{"compound": "Sn2GeGa", "space_group": "Cm", "method": "PBE+D3", "polycrystalline transverse sound velocity [km s⁻¹]": 1.689, "θ_D^el [K]": 196.9}
{"compound": "TiTa", "space_group": "Cmmm", "method": "PBEsol", "polycrystalline transverse sound velocity [km s⁻¹]": 1.965, "θ_D^el [K]": 256.5}
{"compound": "alpha-cristobalite SiO2", "experimental value": "Debye temperature 475 K (α-cristobalite, calorimetric, low-temperature limit, approximate); SiO2 (amorphous): transverse speed of sound 3.76 km/s", "method": "PBE+D3(BJ)", "polycrystalline transverse sound velocity [km s⁻¹]": 3.996, "θ_D^el [K]": 548.8}
{"compound": "hexagonal Co3Ge2", "space_group": "P-6m2", "method": "PBEsol", "polycrystalline transverse sound velocity [km s⁻¹]": 2.939, "θ_D^el [K]": 423.1}
{"compound": "orthorhombic In3AlP3Sb", "space_group": "Amm2", "method": "LDA", "polycrystalline transverse sound velocity [km s⁻¹]": 2.630, "θ_D^el [K]": 296.2}
{"compound": "ReO3-type WO3", "experimental value": "WO3 (phase not stated): Debye temperature 380 K (1 to 55 K, calorimetric, heat capacity)", "method": "rev-vdW-DF2", "polycrystalline transverse sound velocity [km s⁻¹]": 4.321, "θ_D^el [K]": 598.0}
{"compound": "orthorhombic HfSn2GeO8", "space_group": "Pmmm", "method": "PBEsol", "polycrystalline transverse sound velocity [km s⁻¹]": 3.612, "θ_D^el [K]": 530.0}
{"compound": "tetragonal Fe4Co3Ni", "space_group": "I4/mmm", "method": "PBE", "polycrystalline transverse sound velocity [km s⁻¹]": 2.809, "θ_D^el [K]": 415.8}